First-principles data

r2SCAN meta-GGA predicts that Ca3OsN3 (Cmcm) has a net magnetic moment of 0.00 μB per atom.
Boltzmann equation in r²SCAN+rVV10 gives LiMoNbS$_{4}$ (P2/m) (temperature: 300) a mean lattice thermal conductivity at 300 K by the Boltzmann equation in r2SCAN of 21.20 W/(m K), a lattice thermal conductivity in r2SCAN with dispersion forces at 300 K in the worst direction of 1.84 W/(m K), a ratio of the best direction's lattice thermal conductivity to the worst's at 300 K by the Boltzmann equation in r2SCAN of 17.51, a mean width of the phonons, as a share of their frequency, in r2SCAN with dispersion forces at 300 K of 0.9 % and a share of the lattice thermal conductivity that is tunnelling between modes at 300 K by the Boltzmann equation in r2SCAN of 0.84 %.
DD-r²SCANH with spin-orbit coupling predicts that Al$_{19}$Fe$_{7}$Ga$_{5}$ (R3) has a theoretical band gap of 0.44 eV.
r2SCAN meta-GGA predicts that the BaBi$_{3}$IO$_{4}$Te (120) surface (Pmn2$_{1}$) (remark: perhaps lowered by a distortion) has a surface energy of 0.36 J/m².
r²SCAN+rVV10 gives Ge$_{2}$La$_{2}$Te (R$\bar{3}$m) a density of 6.56 g/cm³, an energy above competing phases of -8 meV/atom, a cohesive energy of 5.07 eV/atom and a states at Fermi level of 0.41 per eV per atom.
r²SCAN+rVV10 gives BeHfSe$_{2}$ (P6$_{3}$mc) a volume of 18.2 Å³ per atom.
r²SCANh predicts that P$_{3}$Rb$_{5}$Sn (Pnma) has a theoretical least direct gap of 1.41 eV, a density of 3.22 g/cm³ and an energy above competing phases of 12 meV/atom.
r²SCAN+rVV10, for the best-conducting or the mean polarisation predicts that Bi$_{2}$Na$_{3}$Sn (Cmcm) has an energy of the lowest plasmon for the best-conducting or the mean polarisation of 3.58 eV.
r2SCAN meta-GGA predicts that the AlRe$_{2}$Ti (311) surface (Fm$\bar{3}$m) has a surface energy of 2.10 J/m².
r²SCAN+rVV10 gives the GeRb (100) surface (P$\bar{4}$3n) an ionization potential of 2.53 eV.
r2SCAN meta-GGA gives Hf$_{5}$N$_{5}$O$_{2}$ (C2/m) a formation energy of -2.35 eV per atom.
a photodiode's simulation (drift-diffusion, with HSE06's gap and carriers and r²SCAN+rVV10's spectrum) gives Cd4Ge3SiAs8 (P-4) (wavelength: 850, thickness: 800, diameter: 10, bias: 2.8, gap: HSE06, bands: hse06) a photodiode bandwidth of 93.40 GHz, a quantum efficiency at 850 nm of 94 %, a bandwidth-efficiency product of 88.24 GHz and a saturation current density of 34173.8 A/cm².